[r2SCAN+rVV10] Ti in place of Hf at the 180° domain wall on (010) in polar orthorhombic (Pca21) HfO2, with the tetragonal pattern kept and the polar layers in register, charge 0, defect at (0, 0, 0) of the non-polar parent's cell, one defect per 53 Å² of wall: distance from Ti to its nearest bonded neighbor at the lowest-energy domain-wall site = 1.88 Å, QB(Ti), lowest-energy site at the wall = 2.36 e, distance from Ti to its nearest bonded neighbour in the preferred domain = 1.88 Å, Bader charge of Ti in its preferred domain = 2.36 e